First-principles data

| crystal | symmetry | functional | result |
|---|---|---|---|
| AgZnF5 | P-1 | r²SCAN | mean Bader effective charge QB of Ag 1.54 e; mean Bader effective charge QB of Zn 1.58 e; mean Bader effective charge QB of F -0.62 e |
| Cd(SH)2 | P-1 | r2SCAN+rVV10 | mean Bader effective charge QB of Cd 0.92 e; mean Bader effective charge QB of H 0.02 e; mean Bader effective charge QB of S -0.48 e |